Within r²SCAN, a Ga atom (bonded to 4 O at 1.84 to 1.87 Å) (the lower in coupling of 2 such) in amorphous InGaZnO4 (cooled at 270 K/ps) (defect-free, quenched sample 2) (remark: such values missed their lab check; a learned potential made the glass) is found to have a ⁷¹Ga quadrupole coupling constant (C_Q) of -9.5 MHz and an asymmetry parameter η of the electric field gradient tensor of 0.40.

A Ga atom (bonded to 5 O; 3.76 Å from the defect) at an O vacancy holding one H (charge -1; as H on metal; the missing O was bonded to 3 Ga; nearest metals Ga at 1.7 Å, Ga at 1.9 Å, Ga at 2.3 Å, Ga at 3.4 Å and Ga at 3.6 Å) in amorphous-phase Ga<sub>2</sub>O<sub>3</sub> was studied in HSE06 on r²SCAN geometries (remark: such values missed their lab check; a learned potential made the glass; metals trap two of the electrons, and in HSE06 such forms are almost never as stable as charge +1), where its ⁷¹Ga quadrupole coupling constant (C_Q) equals 20.4 MHz.